Computed values

formula & space group & case & theory & result & experiment \\
\hline
YbCuBi & P6$_{3}$mc, #186 & - & r2SCAN+rVV10 & ρ$_{calc}$ 10.92 g/cm^3; energy above the convex hull of competing phases 58 meV per atom; cohesive energy 3.54 eV atom⁻¹; density of states at the Fermi level 0.20 per eV per atom & - \\
LaAuO$_{2}$ & R$\bar{3}$m, #166 & - & HSE & calculated VBM–CBM gap 3.71 eV & - \\
α-WB & I4$_{1}$/amd, #141 & (105) face & r²SCAN & specific surface energy 2.89 J/m^2 & - \\
NaLi$_{3}$I$_{3}$Cl & Pm$\bar{3}$m, #221 & - & HSE & E$_{form}$ -1.41 eV atom⁻¹ & - \\
wurtzite LiCl & - & - & r²SCAN & high-frequency dielectric constant ε$_{∞}$ (r2SCAN) 2.39 & LiCl (Fm-3m): electronic permittivity 2.8 (from n squared) \\
half-Heusler LuPdSb & - & - & r2SCAN+rVV10 & atomic volume 22.4 A^3/atom & - \\
LaPt$_{2}$B & P6$_{2}$22, #180 & - & r2SCAN+rVV10 & magnetic moment per atom 0.00 Bohr magnetons per atom & - \\
NV⁻ in (+0.6, +0.6, 0)%-strained diamond with a back-site germanium impurity & - & - & PBE (216 sites) & D 2015 MHz; contact hyperfine parameter a for ¹³C on site C1 150 MHz; ¹³C anisotropic hyperfine parameter b (C1 site) 26.0 MHz & - \\